Q: What does DD-RSH-CAM give for B_Y in Al3YN4 (#8) (an ordered alloy)?
A: The distance from the B atom to its nearest neighbour, N (charge +2) is 1.58 Å, the displacement of the B atom from the lattice site (charge +2) is 0.34 Å, the distance from the B atom to its nearest neighbour, N (charge +1) is 1.48 Å, the displacement of the B atom from the lattice site (charge +1) is 0.62 Å, the distance from the B atom to its nearest neighbour, N (charge 0) is 1.50 Å and the displacement of the B atom from the lattice site (charge 0) is 0.57 Å.